{"compound": "CaY2SnO6", "space_group": "R-3", "method": "r²SCAN", "r²SCAN energy gap without spin-orbit interaction [eV]": 4.70}
{"compound": "K2PdTe2", "space_group": "Immm", "method": "r²SCAN", "r²SCAN energy gap without spin-orbit interaction [eV]": 0.64}
{"compound": "Ca2ZrTiGe2O10", "space_group": "P-1", "method": "r²SCAN", "r²SCAN energy gap without spin-orbit interaction [eV]": 3.65}
{"compound": "In2SiSe3", "space_group": "P-1", "method": "r²SCAN", "r²SCAN energy gap without spin-orbit interaction [eV]": 0.71}
{"compound": "Na2BaOTe", "space_group": "P4/mmm", "method": "r²SCAN", "r²SCAN energy gap without spin-orbit interaction [eV]": 1.72}
{"compound": "C4H10O", "space_group": "P1", "method": "r²SCAN", "r²SCAN energy gap without spin-orbit interaction [eV]": 6.50}
{"compound": "CeGaSbO6", "space_group": "P-31c", "method": "r²SCAN", "r²SCAN energy gap without spin-orbit interaction [eV]": 1.86}
{"compound": "Cu2AlBSe4", "space_group": "I-4", "method": "r²SCAN", "r²SCAN energy gap without spin-orbit interaction [eV]": 1.83}